Computed values

Formula, Symmetry, Case, Theory, Result
tetragonal Co4CuTa2Ti3, P4mm, same cell size and shape as Ti3Ta2Ru4Cu, DFT-PBEsol, density of states within about 0.2 eV of the Fermi level 1.059 states/eV per atom; spin polarisation near the Fermi level 25.21 %; largest spin moment on one atom 1.200 μB
trigonal GaIn3SSe3, P3m1, under biaxial strain of +2.25% in the (0001) plane, PBE+D3(BJ), volume 28.2 Å³/atom
monoclinic AlInO6Sc2, Cm, same cell size and shape as Sc2GaAlO6, DFT-PBE, mean electron mass 0.42 m_e
tetragonal MgMn3Se4, P-4m2, -, DFT-HSE06, largest spin moment on one atom 4.385 μB